Hf4N3 in R3m, (10-11) surface by r2SCAN meta-GGA -> r²SCAN ΔE_ads(F) -3.291 eV
Zr2Nb3Re in R-3m by r2SCAN meta-GGA -> r²SCAN ΔE_ads(F) -2.937 eV
Hf3Fe8Ga in R3m, (0001) surface by r2SCAN meta-GGA -> r²SCAN ΔE_ads(F) -1.715 eV
Zr4NbGa3 in I4/mcm, (4 1 1) face by r2SCAN meta-GGA -> r²SCAN ΔE_ads(F) -2.956 eV
A15 Nb, (2 1 1) face, slab: large by r2SCAN meta-GGA -> r²SCAN ΔE_ads(F) -2.42 eV
HfTi2N3 in P-3m1, (01-12) surface, slab: large by r2SCAN meta-GGA -> r²SCAN ΔE_ads(F) -2.719 eV
TaSiAs in P4/nmm, (0 0 1) face by r2SCAN meta-GGA -> r²SCAN ΔE_ads(F) -0.083 eV
Cu8Au2Si in C2/m by r2SCAN meta-GGA -> r²SCAN ΔE_ads(F) -0.745 eV
alpha-Ti3O5, (1 1 0) face, slab: large by r2SCAN meta-GGA -> r²SCAN ΔE_ads(F) -2.018 eV
CoNiAl2 in P4/mmm, (1 1 0) face, slab: large by r2SCAN meta-GGA -> r²SCAN ΔE_ads(F) -0.999 eV
Ni2CrS4 in Imma, (1 1 0) face, slab: large by r2SCAN meta-GGA -> r²SCAN ΔE_ads(F) 0.002 eV
InTi3N2 in P63/mmc, (0001) face, slab: large by r2SCAN meta-GGA -> r²SCAN ΔE_ads(F) -1.85 eV
eta-Hf3N2 in R-3m, (0001) surface, slab: large by r2SCAN meta-GGA -> r²SCAN ΔE_ads(F) -2.94 eV
TiNbOs in Cmcm, (0 1 0) face, slab: large by r2SCAN meta-GGA -> r²SCAN ΔE_ads(F) -2.084 eV
Fe8Al in R-3, (10-10) face, slab: large by r2SCAN meta-GGA -> r²SCAN ΔE_ads(F) -1.354 eV
Mn6Fe7 in R-3m, (0001) face by r2SCAN meta-GGA -> r²SCAN ΔE_ads(F) -1.717 eV
TiMoB2 in Amm2, (0 0 1) face by r2SCAN meta-GGA -> r²SCAN ΔE_ads(F) -2.55 eV
Hf2ZnN in Cmcm, (150) surface by r2SCAN meta-GGA -> r²SCAN ΔE_ads(F) -2.387 eV
Nb4ZnGaC2 in P-6m2, (0001) face by r2SCAN meta-GGA -> r²SCAN ΔE_ads(F) -2.267 eV
TaMnCo4 in F-43m, (1 1 1) face by r2SCAN meta-GGA -> r²SCAN ΔE_ads(F) -1.59 eV
tau-MnAl in P4/mmm, (1 0 1) face by r2SCAN meta-GGA -> r²SCAN ΔE_ads(F) -1.384 eV
Zr6C5O in C2/m by r2SCAN meta-GGA -> r²SCAN ΔE_ads(F) -1.761 eV
Fe5Ga2Si in I4/mmm, (1 1 4) face, slab: large by r2SCAN meta-GGA -> r²SCAN ΔE_ads(F) -1.029 eV
Ti3TcZn2 in P-3m1, (10-10) face by r2SCAN meta-GGA -> r²SCAN ΔE_ads(F) -2.19 eV